First-principles data

crystal  symmetry  case  method  remark  result
TiNbCSn  P-6m2, #187  neutral tin vacancy (next to 6 Sn and 6 Ti), 32-site supercell, all Δμ = 0 relative to the elemental phases  PET-OMat-S (machine-learned potential)  -  defect formation energy 1.74 eV
HfWO4 (100)  Cmmm, #65  d_slab = 13.5 Å  r2SCAN meta-GGA  -  surface energy 0.91 J/m²
BaAuBiSe3  P21/m  (010) surface, 4.2 Å film  SCAN+rVV10  doubtful: the cells may differ in a second way, such as a distortion that only some of them made, so their differences needn't come from the stated change  ionization potential 4.89 eV
SrRuRhP2  I-4m2, #119  -  DFT (PBEsol)  -  volume 17.9 Å³ per atom